First-principles data

| crystal | space group | theory | remark | c11 [GPa] | c12 [GPa] | c13 [GPa] | c33 [GPa] | c44 [GPa] |
|---|---|---|---|---|---|---|---|---|
| La₂AlGaO₆ | R-3, No. 148 | DFT-PBEsol | doubtful: the cell is unstable against strain in DFT | 252.2 | 208.9 | 103.2 | 355.0 | 48.01 |